DFT results

We ran PBEsol on r2SCAN+rVV10 geometries on a free-standing (101) film of 3 cation layers cut from non-polar orthorhombic (Pbcn) ZrO2 (indexed on a 5.0 × 5.6 × 5.2 Å cell, bare) (remark: not checked against measurements; the Pbcn crystal isn't quite a minimum; the film left that phase as it relaxed, and what it became depends on the search) and found that its slab energy in excess of the bulk crystal divided by the total area of both surfaces is 1.140 J m⁻², its energy with respect to the bulk monoclinic (P21/c) phase is 1121.1 meV per cation and its absolute electrostatic potential energy difference between the vacuum regions on either side of the slab is 0.03 eV.
When a freestanding HfO2 membrane with (101) faces and 10 cation layers, derived from the polar oIII polymorph (Pca2_1) (polar axis ∥ c, adsorbate-free) is calculated with PBEsol in Quantum ESPRESSO on r2SCAN+rVV10 geometries (remark: not checked against measurements; includes the effect of the field from its faces' net charge; it may have no barrier to the lower form; only metastable), the slab energy in excess of the bulk crystal divided by the total area of both surfaces is 2.043 J m⁻².
When a free-standing (100) slab of tetragonal (P42/nmc) Hf0.5Zr0.5O2 with 3 cation layers (bare slab with cations ordered in alternating Hf and Zr planes, Miller indices for a 3.6 × 3.6 × 5.2 Å cell) is calculated with PBEsol on r2SCAN+rVV10 geometries (remark: not checked against measurements; the film left that phase as it relaxed, and what it became depends on the search), the slab energy in excess of the bulk crystal divided by the total area of both surfaces is 1.404 J m⁻², the energy with respect to the bulk monoclinic (P21/c) phase is 1190.0 meV per cation and the absolute electrostatic potential energy difference between the vacuum regions on either side of the slab is 0.09 eV.